AlAs7In6 (R3m, rhombohedral); DFT (LDA) (remark: doubtful: it includes the strain energy of another functional's geometry); formation energy -0.23 eV per atom
Ba2Ag8ZnHg (P-6m2); PET-MAD-S 1.6 (machine-learned potential); bulk modulus 56 GPa
PdSi2Zr2 (Immm, orthorhombic); DFT-PBEsol; density of states within about 0.2 eV of the Fermi level 0.626 states/eV per atom; shear modulus (Hill average) 98.75 GPa; Young's modulus (Hill average) 246.9 GPa; Poisson's ratio (Hill average) 0.250; longitudinal speed of sound in a polycrystal 6.563 km/s; transverse speed of sound in a polycrystal 3.787 km/s
FO3SeY (P21/m, monoclinic); DFT-r2SCAN (remark: without LO-TO splitting); highest zone-center phonon 866 cm⁻¹
Ag3CuAl4 (P4/mmm); MACE-MPA-0 (machine-learned potential); bulk modulus 87 GPa
Ni2Si2Ti (P4/mbm, tetragonal), in the MoNi2Si2 lattice; DFT-r2SCAN; mean distance to the nearest neighbour 2.403 Å; mean distance from the Ti site to its 14 nearest neighbours 2.759 Å
Sc2Y (I4/mmm, tetragonal); DFT-r2SCAN; density of states within about 0.2 eV of the Fermi level 1.892 states/eV per atom; mean Fermi velocity 2.282 10⁵ m/s; Drude plasma energy (mean over directions) 3.388 eV; Drude plasma energy (in the basal plane) 3.622 eV; Drude plasma energy (along c) 2.865 eV; resistivity times mean free path, ρλ (mean over directions) 11.11 10⁻¹⁶ Ω m²
Ba8P2PdPt (C2/m, monoclinic); WC; density of states within about 0.4 eV of the Fermi level 0.762 states/eV per atom